{"formula": "O/Cl:Ge(100)-(2×1) (one Cl on every dimer atom, 0.8 O nm⁻²)", "case": "reaction H2O(g) → O(surface) + H2(g), 1.28 nm² cell", "xc": "r²SCAN+rVV10", "remark": "this method missed its lab check on metals; a rebuilt layer, which a real surface needn't reach", "mean energy of reaction for building up this coverage from zero [eV]": -0.15}